Computed values

At the r2SCAN on HSE06 geometries level, a N atom occupying an O lattice site (NO) in ferroelectric orthorhombic hafnia (charge +2, spin 1/2, on the O site with 3 Hf at a mean 2.10 Å, about C1 symmetry, nucleus: O with 4 Hf at 2.13 to 2.28 Å, 2.49 Å from the atom with the most spin) (remark: the electron may be partly the host's own) shows an e²qQ/h for ¹⁷O of -1.48 MHz and a Voronoi atomic spin population ρ of 0.015 electrons. At the r2SCAN on HSE06 geometries level, the Al–N complex (AlSi–NO) in α-quartz silicon dioxide [No. 154] (charge 0, spin 1, about C1 symmetry, nucleus: O with 1 Si at 1.58 Å and 1 Al at 1.70 Å, 2.78 Å from the atom with the most spin) shows an e²qQ/h for ¹⁷O of -3.11 MHz and a Voronoi atomic spin population ρ of 0.029 electrons.